{"compound": "SrLaPd5Ge2", "space_group": "P4/mmm", "method": "DFT (r2SCAN)", "compression modulus [GPa]": 94}
{"compound": "β-Sn", "space_group": "I41/amd", "observed": "bulk modulus 58 GPa (β)", "method": "DFT (r2SCAN)", "compression modulus [GPa]": 54}